Within r²SCAN, Sr2PdSn6 (P-3m1) is found to have a Pd 4d orbital occupancy per atom of 9.4, a Pd 4d-band center vs. E$_{F}$ (occupied states) of -3.47 eV, a Sn 5s orbital occupancy per atom of 1.6, a Sn 5s-band center vs. E$_{F}$ (occupied states) of -7.19 eV, a Sn 5p orbital occupancy per atom of 2.8 and a Sn 5p-band center vs. E$_{F}$ (occupied states) of -2.95 eV.